First-principles data

| compound | system | theory | remark | harmonic wavenumber [cm-1] |
|---|---|---|---|---|
| α-cristobalite SiO₂(101) surface with 4.9 single silanol groups per nm² | band of the Si-O stretch of OH bonded to Hf and Si (one mode per cell) at the reacting site before the step O-HfCl3* + H2O2 → O-HfCl2(OOH)* + HCl (earlier: HfCl4 binds at O-H and loses Cl as HCl), 1.6 nm² supercell | rev-vdW-DF2 | such values missed their lab check in r2SCAN+rVV10; less sure, as it couples to atoms that were held | 799 |